| crystal | symmetry | system | theory | remark | result |
|---|---|---|---|---|---|
| [IrCl5(H2O)]⁻ anion in water | - | octahedral coordination, spin doublet | ωB97M-V/SMD//B3LYP-D4 with no outer waters | - | smallest Wiberg bond order among the Ir–Cl bonds 0.57; WBI_max(Ir–Cl) 0.62; Wiberg bond index between iridium and the aqua ligand 0.28 |
| gas-phase ion-pair formation e⁻ + CMe → C⁻ + CH3⁺ + e⁻ | - | - | ωB97M-V//ωB97X-D3(BJ) | not checked against measurements | reaction threshold energy from thermochemistry at 0 K 12.20 eV |
| gas-phase reaction Ru(C2H5)Cp(CO)2 + SiH(OSiH3)3 → Ru(Si(OSiH3)3)Cp(CO)2 + C2H6 | - | second reactant: a molecular model of a hydride; surface modeled: silica | PBE0-D3(BJ)//ωB97X-D3(BJ) | not checked against measurements; part of the path wasn't followed, so the barrier may be higher; a far lower saddle may exist | singlet TS enthalpy relative to isolated reactants (T = 298 K) 101.2 kJ/mol |
| porous organosilicate glass (SiCOH) with two methyl groups to three Si (modelled as Si27C18O45H54) | - | reaction Si-O + HF → Si-F + H-O of one molecule with one Si-O bond, at one 1.62 Å bond picked for a low transition state, with the attacked Si bonded to 3 O and 1 C, and the leaving O to 2 Si at an angle of 136° to the bond | r2SCAN on r2SCAN+rVV10 geometries | barely checked against measurements; the glass is a bond-switching model; probably about 0.2 eV too low, to judge by coupled cluster on molecules; the highest of 2 saddles | relative TS energy ΔETS (w.r.t. the gas-phase reactant and guest-free glass) 0.74 eV; reaction barrier measured from the molecule's most stable state beside the bond 1.12 eV |
| Li interstitial in hydrogenated amorphous silicon carbonitride (a-SiCN:H, 39 at.% H) | - | charge q = 0, average of all cells | HSE06 on r2SCAN geometries | not checked against measurements; the glass is a bond-switching model; charge or spin leaves the guest in some cells | barrier for 10 Å migration out of its deepest site 1.27 eV |
| second intermediate in the aqueous cleavage of the B-O bond of B(OH)2-OSi(OH)3 (a cluster model of borosilicate glass) by HF2⁻ with NH4⁺ | - | 3 further explicit waters, etchant at 1 mol/L, its parts already together, associative path; at this point: adduct | ωB97M-V/SMD//B3LYP-D4 | - | B–O(leaving group) Wiberg bond index 0.51; IAO-derived charge of the boron center 0.96 e; charge of the departing O atom in the intrinsic atomic orbital basis -0.79 e; Wiberg bond order (WBO) of the new boron–fluorine bond 0.73 |
| the reaction HCl* → Cl* + H* on Ir(111) precovered with 6.8 Cl per nm² | - | 1.03 nm² cell | rev-vdW-DF2 | this method missed its lab check on clean surfaces' barriers; it binds differently on the clean surface | ΔETS relative to the clean surface (gas-phase reference for both) 0.01 eV |
| dissociative (e,2e) reaction of gas-phase SbF2Cl leading to neutral SbF2 and the Cl⁺ ion | - | - | ωB97M-V//ωB97X-D3(BJ) | not checked against measurements | reaction threshold energy from thermochemistry at 0 K 16.59 eV |
| atomic C adsorbed on Mo(321) | - | - | rev-vdW-DF2 | - | net Bader charge of the adsorbate -1.18 e; adsorption-induced work function change at a coverage of one adsorbate per 1.11 nm² 0.06 eV; wavenumber of the stiffest harmonic adsorbate mode 482 cm^-1 |
| Pt | No. 225 | mode I cleavage on (100), cleaved between atomic layers spaced 1.97 Å apart | r2SCAN meta-GGA | not checked against measurements; a lower, probably false magnetic state was set aside | Griffith work of fracture after relaxation in a 1×1 in-plane cell (both fracture surfaces together) 4.16 J/m^2; ideal work of separation W_sep to create two unrelaxed surfaces 4.21 J/m^2; theoretical cohesive strength for rigid-block separation 30.0 GPa; critical opening δc at peak cohesive stress 0.54 Å; rigid W_sep per broken bond 0.51 eV |
| flat, adsorbate-free fcc Rh(111) surface | - | (1×1) surface cell | r2SCAN meta-GGA | not checked against measurements | interband share of electron reflection 0.29 |
| non-crystalline InGaZnO4 | - | Ga atom (bonded to 4 O; 2.47 Å from the defect) at interstitial H (charge +1; as a hydroxyl; nearest metals In at 2.5 Å, Ga at 2.5 Å, Zn at 2.5 Å, In at 2.5 Å and In at 3.0 Å) | r2SCAN meta-GGA | such values missed their lab check; a learned potential made the glass | quadrupole interaction constant C_Q of the ⁷¹Ga nucleus 26.9 MHz; EFG asymmetry parameter η 0.39 |